With HSE06, we obtain for interstitial O in In4AsP3 [P-43m] (an ordered alloy) a distance from the O atom to its nearest neighbour, P (charge 0) of 1.58 Å.